Computed values

We ran RPBE on self-diffusion of iridium along the Σ5 (310)[001] symmetric tilt boundary in fcc iridium (remark: the same calculation in r2SCAN missed its lab check) and found that its formation energy of an Ir vacancy, E_f^vac is 1.27 eV and its Ir self-interstitial formation energy is 1.54 eV.